Calculations on Ge₅C₃ (P3m1, trigonal) with PBE yield a volume per atom of 15.8 Å^3/atom.